Simulation summary

r2SCAN+rVV10 run on isolated (100)-oriented AlN film with 6 cation layers, taken from the body-centred tetragonal P42/mnm structure, planes indexed in a 5.3 × 5.3 × 3.1 Å lattice, (2×1) surface mesh, loading of 2 HF/33 Å² on each face (remark: not checked against measurements) finished: average net cation charge from Bader analysis in cation layer 1 from the surface, mean of both surfaces = 2.43 e, average net cation charge from Bader analysis in cation layer 2 from the surface, mean of both surfaces = 2.42 e, average net cation charge from Bader analysis in cation layer 3 from the surface, mean of both surfaces = 2.42 e
rev-vdW-DF2 run on splitting of chemisorbed NH3 into adsorbed NH2 and a hydrogen adatom on Al-terminated NiAl(100) (remark: this method missed its lab check) finished: forward activation barrier from the adsorbed reactant = 0.83 eV, apparent activation barrier, referenced to the gas-phase reactant = -0.47 eV
DFT (r2SCAN) run on Ga segregant at the N-terminated Cu(111)/TiN(111) coincidence interface, solute on an Cu site 0.8 Å from the interface, one per 0.66 nm², 4:3 cell match, 30° rotation, TiN strain -2.4% and -2.4% (remark: not checked against measurements; an idealized interface, with no sites tried inside the TiN) finished: energy of the segregated solute minus that of the solute on a substitutional site in bulk Cu = 0.27 eV
hybrid DFT (HSE06) run on zinc-blende GaAs [F-43m], interstitial C, net spin 2 μB at charge 0 and 1 μB at charge -1 (remark: the spin is unsure) finished: (0/-) level relative to the valence band maximum = 1.02 eV, (0/-) level's depth below the conduction band minimum = 0.33 eV
harmonic transition-state theory on RPBE//rev-vdW-DF2 run on the reaction Al(CH3)3* → Al(CH3)2* + CH3* on Rh(211) precovered with 5.6 Cl per nm², 1.07 nm² cell (remark: the saddle has no imaginary mode on a rigid slab; the layer rearranges into a higher form than its reference, and a lower one may exist; may be too fast, as any rise to the separated fragments isn't counted) finished: log10(reaction probability per collision from the gas) at 300 °C, site blocking by the layer ignored = -11.0
r2SCAN+rVV10 run on Q³ α-cristobalite SiO2(101) surface (4.9 SiOH nm⁻²), band of the Si-O stretch of OH bonded to Hf and Si (mixed with the torsion of OH bonded to Si; 2 modes per cell) at the reacting site before the step Hf-O-H* + InMe3 → Hf-O-InMe2* + CH4 (earlier: HfCl4 binds at O-H and loses Cl as HCl, then H2O replaces the grafted group's Cl with OH, releasing HCl (three times)), 1.6 nm² supercell (remark: such values missed their lab check in r2SCAN+rVV10) finished: harmonic vibrational frequency (intensity-weighted average) = 843 cm^-1, ω_harm (D in place of H) = 731 cm^-1
HISS run on interstitial N near the interface of amorphous HfO2 on amorphous In3GaZn2O8, 0.6 Å into the amorphous In3GaZn2O8 from interface 2, bonded to 2 O at charge +3, bonded to 2 Hf + 1 In + 1 O at charge -1 (remark: one site in one model; includes a wider rearrangement of the stack; not converged with the cell's size; the same calculation in HSE06 missed its lab check) finished: spacing of the (q/q−1) and (q+1/q) charge transition levels, U_eff = ε(q/q−1) − ε(q+1/q), at q = +2 = 0.74 eV, spacing of the (q/q−1) and (q+1/q) charge transition levels, U_eff = ε(q/q−1) − ε(q+1/q), at q = +1 = 0.28 eV, spacing of the (q/q−1) and (q+1/q) charge transition levels, U_eff = ε(q/q−1) − ε(q+1/q), at q = 0 = 0.50 eV
HISS + one-dimensional multiphonon theory with HSE06 coupling run on baddeleyite-type HfO2, Al_Hf–V_O pair, O site with 3 Hf ligands, mean bond length 2.08 Å, net spin moment 0 μB when the charge is +1 and 1 μB when it is 0 (remark: near or past the s-wave limit, so it only shows fast capture; such values missed their lab check badly, and real capture can be far faster) finished: direct nonradiative multiphonon electron capture cross section at T = 300 K, initial charge state +1 = 2e-14 cm²
hybrid DFT (HSE06) run on beta-Ga2O3 [C2/m], Hf_Ga–Li_Ga pair, charge 0, spin 1/2, on the Ga site with 6 O at a mean 2.00 Å and the Ga site with 6 O at a mean 2.00 Å, about C1 symmetry, nucleus: Ga with 4 O at 1.80 to 1.88 Å, 3.3 Å from the atom with the most spin (remark: the isotropic part lacks core polarization) finished: A_iso(⁶⁹Ga) = -6.01 MHz, ⁶⁹Ga anisotropic hyperfine parameter b (A∥ = a + 2b) = 0.46 MHz
PBEsol ΔSCF on r2SCAN+rVV10 geometries run on bare Pt(111), surface Pt atom (bonded to 9 Pt, and to O of the adsorbate; level with the adsorbate-free surface's top heavy atom; one of 2 alike) beside intact adsorbed OH, coverage 0.94 per nm² finished: Pt 4f7/2 core-level binding energy (CLBE, Fermi-level reference, aligned to one measured peak) = 71.09 eV, XPS chemical shift of Pt 4f7/2 from the substrate component = 0.03 eV
optB86b-vdW run on sliding vdW homobilayer of GaS (0° twist, initial stacking AbbA BccB, final stacking AbbA CaaC), stacking sequence read from the bottom up, capital letters denote anions (remark: not checked against measurements; this method probably binds layers somewhat too strongly) finished: interlayer E_bind = 19.13 meV/Å^2, sliding energy barrier = 13.56 meV per unit cell, sliding barrier per area ΔE/A = 1.213 meV/Å^2
G0W0@ωB97X-D3(BJ)//ωB97X-D3(BJ) run on gaseous SBr, name: sulfur monobromide (remark: not checked against measurements) finished: EB of occupied level 7 (numbered from the HOMO, degenerate levels grouped) = 13.8 eV, EB of occupied level 8 (numbered from the HOMO, degenerate levels grouped) = 14.1 eV, EB of occupied level 9 (numbered from the HOMO, degenerate levels grouped) = 20.7 eV, EB of occupied level 10 (numbered from the HOMO, degenerate levels grouped) = 21.7 eV, EB of occupied level 11 (numbered from the HOMO, degenerate levels grouped) = 26.3 eV
B2GP-PLYP-D3(BJ)//ωB97X-D3(BJ) run on gas-phase dissociative ionization e⁻ + YH(NMe2)2 → YH(NMe2)⁺ + NMe2 + 2 e⁻ (remark: not checked against measurements) finished: thermochemical onset at 0 K = 9.31 eV
rev-vdW-DF2 run on reaction Al(CH3)3* → Al(CH3)2* + CH3* on Al-terminated θ-CuAl2(001) precovered with 1.1 iPr-amd per nm², 1.83 nm² cell, iPr-amd: N,N'-diisopropylacetamidinate (remark: this method missed its lab check on clean surfaces' barriers) finished: forward activation barrier from the adsorbed reactant = 0.32 eV, activation barrier for the back reaction starting from separately adsorbed products = 0.44 eV, apparent activation barrier, referenced to the gas-phase reactant = -0.67 eV
collision-limit rate theory on PW6B95-D3(BJ)//ωB97X-D3(BJ) run on gas-phase reaction HfHI3 + H2 → HfH2I2 + HI (remark: the same calculation in ωB97M-V missed its lab check on rates; no saddle was found, and the real rate may be far lower) finished: log10 rate constant (upper bound, cm3 molecule-1 s-1, 100 °C, high-P limit) = -34.4, log10 rate constant (upper bound, cm3 molecule-1 s-1, 200 °C, high-P limit) = -28.6, log10 rate constant (upper bound, cm3 molecule-1 s-1, 300 °C, high-P limit) = -24.8, log10 rate constant (upper bound, cm3 molecule-1 s-1, 400 °C, high-P limit) = -22.2
r2SCAN+rVV10 run on bare Ir(111), band of the bend of CH bonded to two C and Co (mixed with the C-C stretch of CH bonded to two C and Co; the highest in wavenumber of 6 such; 2 modes per cell) at the reacting site after the step CoCp(CO)2 → Co(C5H5)(CO)* + CO*, 1.0 nm² cell (remark: not checked against measurements; the product may have lower forms) finished: IR intensity per cell with the field normal to the surface = 0.4 km/mol
r2SCAN+rVV10 run on otherwise H-covered Ge(001)-2×1, with its top layer of Si, band of the Si-H stretch of SiH2 bonded to two Ge (the higher in wavenumber of 2 such; one mode per cell) at the reacting site before the step Cl* + H* → HCl(g) (with both atoms from the first of two neighbouring top atoms that aren't dimerised (SiH-Cl and SiH-H); each site atom also has an outer H), 2.6 nm² cell (remark: not checked against measurements) finished: IR intensity per cell with the field normal to the surface = 6.1 km/mol
rev-vdW-DF2//r2SCAN+rVV10 run on C2H6 on clean In0.5Ga0.5As(110), associative (non-dissociative) adsorption at 0.69 nm⁻² (remark: the same calculation in r2SCAN+rVV10 missed its lab check; the alloy is an ordered stand-in) finished: adsorption energy (negative if bound) = -0.23 eV
DFT (r2SCAN) run on amorphous In-Ga-Zn oxide (In:Ga:Zn = 1:1:4), Zn atom (bonded to 4 O; 3.46 Å from the defect) at an O vacancy holding one H (charge +1; as H on metal; the missing O was bonded to 1 In and 2 Zn; nearest metals Zn at 1.7 Å, Zn at 1.7 Å, Zn at 2.8 Å, In at 3.0 Å and In at 3.3 Å) (remark: not checked against measurements; a learned potential made the glass; includes a lasting rearrangement of the glass; without the cell's charged background, about 0.2 eV higher per unit of positive charge; with the core hole its sign may differ) finished: initial-state Zn 1s core-level binding energy shift relative to the Zn average in the defect-free film = -0.68 eV, initial-state ΔBE(Zn 1s) vs. the same atom without the defect = -0.20 eV
DFT (r2SCAN) run on o-ZrO2 (Pca2_1) anion-doped with S on 1.56% of the anion sublattice, Zr32O63S periodic cell, no epitaxial constraint, relaxed lattice finished: one third of the trace of the static dielectric tensor at fixed strain = 26.4, clamped static relative permittivity along a (long axis) = 22.6, ε22(0), electronic plus ionic, at fixed strain = 28.6, ε33^S (static, polar axis c) = 28.0
RPBE run on Ga atom at the Cu/Ta2N coincidence interface with Cu(111) parallel to Ta-terminated trigonal Ta2N(0001), 1 solute per 0.72 nm², 13:9 surface unit cell match, twist angle 13.9°, Ta2N strain -1.2% and -1.2% (remark: the same calculation in r2SCAN missed its lab check; an idealized interface, with no sites tried inside the Ta2N; the conductor would break within itself first) finished: solute-induced change in the work of separation per solute atom in the Rice-Wang model, solute on the Ta2N side after fracture (negative = embrittling) = -0.13 eV
r2SCAN+rVV10 on r2SCAN geometries run on isolated h-BN monolayer, one impact of a neutral 35 eV Ar atom, incident along the normal, on a line that passes 0.71 Å from B at the top and 0.73 Å from N at the top, slab at 0 K, at the moment of the greatest force on the projectile (remark: not checked against measurements; one trajectory, not a mean) finished: potential energy with respect to the substrate at rest and the projectile at infinite separation = 15.96 eV
RPBE on r2SCAN+rVV10 geometries run on shorted FeCAP made of (001)-oriented Pca21 Hf0.5Zr0.5O2 and (111)-oriented, titanium-terminated TiN electrodes, 8 cation planes thick, ordered alloy, rock-salt TiN strained to fit the film, single domain, polarization counted from cubic fluorite, with Si in place of all the outermost cations at its top interface, polarized away from the top interface (remark: the same calculation in HSE06 missed its lab check; an interface reacted; the film became distorted at an interface) finished: φBn at the interface where P points from the electrode into the film = 1.41 eV, electron barrier height for polarization directed toward the interface = 0.25 eV, hole injection barrier at the electrode from which the polarization points away = 2.75 eV, hole Schottky barrier height with polarization pointing toward the interface = 3.90 eV
DFT (r2SCAN) run on Hf0.5Zr0.5O2:(La,Cl) in the polar Pca2₁ phase, 6.25% cation-site La and 3.12% anion-site Cl, cell and ions relaxed to zero stress, single Hf15Zr15La2O62Cl2 SQS cell, single-domain state, 1 along the long axis, 3 along P measured from the fluorite phase (remark: not checked against measurements) finished: elastic stiffness coefficient c44 (Voigt notation) = 76 GPa, elastic stiffness coefficient c55 (Voigt notation) = 80 GPa, elastic stiffness coefficient c66 (Voigt notation) = 114 GPa
ωB97M-V//ωB97X-D3(BJ) run on gas-phase dissociative ionization e⁻ + PMe2(tBu) → PMe(tBu) + CH3⁺ + 2 e⁻ (remark: not checked against measurements) finished: thermochemical onset at 0 K = 12.90 eV
DFT (r2SCAN) run on a-InGaO (In:Ga = 1:5), O atom (bonded to 2 In and 1 Ga; 3.09 Å from the defect) at interstitial H (charge -1; as a hydroxyl; nearest metals Ga at 2.5 Å, In at 2.7 Å, Ga at 2.7 Å, Ga at 2.9 Å and Ga at 2.9 Å) (remark: not checked against measurements; a learned potential made the glass; metals trap two of the electrons, and in HSE06 such forms are almost never as stable as charge +1; without the cell's charged background, about 0.2 eV higher per unit of positive charge; with the core hole its sign may differ) finished: initial-state O 1s core-level binding energy shift relative to the O average in the defect-free film = -0.49 eV, initial-state ΔBE(O 1s) vs. the same atom without the defect = -0.23 eV
r2SCAN+rVV10 run on chlorine adatom on nickel (100) (remark: this method missed its lab check on barriers) finished: Ed (hopping, easiest direction) = 0.297 eV
LC-ωPBE-D3(BJ)/SMD//B3LYP-D4 run on Si–Ge oxidation by HO2⁻(aq) in SiGe modeled as the Si(GeH3)(OH)2-GeH3 cluster, 2 more waters included explicitly, 1 mol dm⁻³ etchant, oxidation proceeds stepwise (remark: this method missed its lab check; rough, as its top isn't a saddle; ωB97M-V's barriers for Ge and SiGe are far above those from measured etch rates) finished: overall free-energy barrier ΔG‡ (25 °C, largest climb from the reactants or any earlier minimum) = 40.8 kJ mol⁻¹, log10 of the reaction rate per bond in 1/s from the Eyring equation at 25 °C with 1 M etchant = 5.6
PBEsol on r2SCAN geometries run on Mo atom inserted into amorphous GeSe, charge state +6, EF at midgap, averaged over the lowest-energy site of each cell (remark: not checked against measurements; a learned potential made the glass) finished: solution energy relative to bulk Mo = 2.97 eV, solution energy referenced to the isolated Mo atom = -4.14 eV
DFT (r2SCAN) run on amorphous In-Ga oxide (In:Ga = 1:1), O atom (bonded to 2 In and 1 Ga; 2.90 Å from the defect) at interstitial H (charge -1; as H on metal; nearest metals In at 1.8 Å, In at 2.1 Å, Ga at 2.7 Å, In at 3.2 Å and Ga at 3.4 Å) (remark: not checked against measurements; a learned potential made the glass; usually not the lowest form at this charge; includes a lasting rearrangement of the glass; without the cell's charged background, about 0.2 eV higher per unit of positive charge; with the core hole its sign may differ) finished: initial-state O 1s core-level binding energy shift relative to the O average in the defect-free film = -0.69 eV, initial-state ΔBE(O 1s) vs. the same atom without the defect = 0.10 eV
HSE06-D3(BJ)//r2SCAN+rVV10 run on (111) surface of CaF2, reaction Ca* + 2 F* + 2 SiI4(g) → Ca vacancy + CaI2(g) + 2 SiFI3(g) at a top Ca atom (originally bonded to 7 F), surface unit cell of 1.52 nm² (remark: r2SCAN+rVV10 missed its lab check on which materials etch) finished: overall reaction energy per atom removed = 4.89 eV
DFT (r2SCAN) run on Zn_In with added H near the a-HfO2/a-In2O3 interface, 3.1 Å from interface 1 on the amorphous In2O3 side (remark: one site in one model; includes a wider rearrangement of the stack; its depth differs with its charge; not checked against measurements) finished: ΔE_pass relative to H2 molecules, EF at mid-gap of a-In2O3 (negative = exothermic) = -2.53 eV